Computed values

crystal & space group & method & heat of formation [eV/atom] \\
\hline
Nb4Ga2C & Fd-3m & r²SCAN & -0.49 \\
rubidium protactinium tin sulfide (RbPaSnS$_{4}$) & Imma & r2SCAN+rVV10 & -1.34 \\
Zn$_{7}$Al$_{2}$ intermetallic & P$\bar{3}$1m & r²SCAN & 0.03 \\
La$_{2}$PdCu$_{2}$ intermetallic & C2/m & r²SCAN & -0.41 \\